## TmCuTe2 (space group P3m1)
r2SCAN results
bulk elastic modulus: 56 GPa